Calculated properties

4H-CSi (space group P63mc), zinc-on-carbon substitution (Zn_{C}), Wyckoff 2b site, 4-fold coordinated by Si, mean neighbour distance 1.88 Å; DFT-r2SCAN; dNN(Zn–C) at q = +4 2.14 Å; Zn dopant offset from the lattice site at q = +4 1.30 Å; dNN(Zn–Si) at q = -1 2.10 Å; Zn dopant offset from the lattice site at q = -1 0.05 Å; dNN(Zn–Si) at q = -2 2.08 Å; Zn dopant offset from the lattice site at q = -2 0.01 Å